Task: estimate the r2SCAN result for ScUC2 in R-3m, #166.
Answer: shear modulus μ 86 GPa and Young's modulus 217 GPa

Q: What does r2SCAN+rVV10 give for galena (lead monosulfide) in Fm-3m, #225?
A: The shear modulus μ is 33 GPa and the Young's modulus is 84 GPa.
Measurements on it find a shear modulus of 33 GPa (cubic, 293 K, polycrystal average from single-crystal data) and a Young's modulus of 84 GPa (cubic, polycrystal, 293 K, isotropic average from single-crystal data).

Q: What does r2SCAN+rVV10 give for TiTl8O6 in R-3, #148?
A: The shear modulus μ is 8 GPa and the Young's modulus is 21 GPa.

Q: What does r2SCAN give for Cd2Ca3As2Se2 in R-3m, #166?
A: The shear modulus μ is 34 GPa and the Young's modulus is 84 GPa.

Q: What does r2SCAN give for Zn8Pd24RhLu6Ba6 in Pm-3m, #221?
A: The shear modulus μ is 35 GPa and the Young's modulus is 91 GPa.

Task: estimate the r2SCAN result for ErTa7O19 in P-6c2.
Answer: shear modulus μ 60 GPa and Young's modulus 163 GPa

Q: What does r2SCAN give for SnSr7N6 in Pbcn, #60?
A: The shear modulus μ is 37 GPa and the Young's modulus is 92 GPa.

Q: What does r2SCAN give for Zr2Sc4YCsN8 in R-3m, #166?
A: The shear modulus μ is 106 GPa and the Young's modulus is 262 GPa.

Q: What does r2SCAN give for MgCu4Sn-type Ni4MgNd?
A: The shear modulus μ is 55 GPa and the Young's modulus is 144 GPa.

Task: estimate the r2SCAN result for M-dysprosium orthotantalate.
Answer: shear modulus μ 79 GPa and Young's modulus 205 GPa
Measurements on DyTaO4 (phase not stated) find a Young's modulus of 135.45 GPa.

Task: estimate the r2SCAN result for α-calcium pentafluoroaluminate.
Answer: shear modulus μ 40 GPa and Young's modulus 105 GPa

Task: estimate the r2SCAN result for ThCe3O8 in Pm-3m, #221.
Answer: shear modulus μ 80 GPa and Young's modulus 211 GPa

Q: What does r2SCAN give for Rh2Sc5 in C2/c, #15?
A: The shear modulus μ is 22 GPa and the Young's modulus is 60 GPa.

Task: estimate the r2SCAN+U result for CoNa2TeO6 in R3, #146.
Answer: shear modulus μ 47 GPa and Young's modulus 120 GPa

Q: What does r2SCAN+rVV10 give for MoTi2Te2S4 in P6_3/mmc, #194?
A: The shear modulus μ is 28 GPa and the Young's modulus is 68 GPa.

Task: estimate the r2SCAN+U result for CaMo2O4 in Fd-3m.
Answer: shear modulus μ 25 GPa and Young's modulus 72 GPa

Task: estimate the r2SCAN+U+rVV10 result for CuY3O6 in P-1, #2.
Answer: shear modulus μ 68 GPa and Young's modulus 179 GPa

Q: What does r2SCAN give for columbite-type nickel(II) niobate?
A: The shear modulus μ is 77 GPa and the Young's modulus is 200 GPa.

Task: estimate the r2SCAN result for NaSrBO3 (sodium strontium orthoborate) in P2_1/c, #14.
Answer: shear modulus μ 40 GPa and Young's modulus 104 GPa

Task: estimate the r2SCAN+rVV10 result for Zn4N2ClF in I-42m, #121.
Answer: shear modulus μ 33 GPa and Young's modulus 89 GPa

Task: estimate the r2SCAN result for Ge7Si25 in P1, #1.
Answer: shear modulus μ 66 GPa and Young's modulus 160 GPa

Task: estimate the r2SCAN result for SnHf4PbN3 in R3m, #160.
Answer: shear modulus μ 31 GPa and Young's modulus 82 GPa

Q: What does r2SCAN give for V3La2K3O12 in C2/c, #15?
A: The shear modulus μ is 23 GPa and the Young's modulus is 59 GPa.

Q: What does r2SCAN+rVV10 give for SnCdLi2Te4 in Pmn2_1, #31?
A: The shear modulus μ is 10 GPa and the Young's modulus is 28 GPa.